{"formula": "TiBr2Cl", "sg": "Amm2", "xc": "rev-vdW-DF2", "mean atomic volume [Å³ per atom]": 26.5}